Simulation summary

| compound | case | functional | remark | quadrupole coupling C_Q of ¹⁷O [MHz] |
|---|---|---|---|---|
| non-crystalline InGaZnO<sub>4</sub> formed by cooling at 3 kelvin per picosecond | O atom (bonded to 3 In and 1 Zn; 3.86 Å from the defect) at interstitial H (charge -1; as H on metal; nearest metals Ga at 1.6 Å, Zn at 1.8 Å, Zn at 2.5 Å, Ga at 2.6 Å and Zn at 2.7 Å) | HSE06 on r2SCAN geometries | such values missed their lab check; a learned potential made the glass; usually not the lowest form at this charge | 2.30 |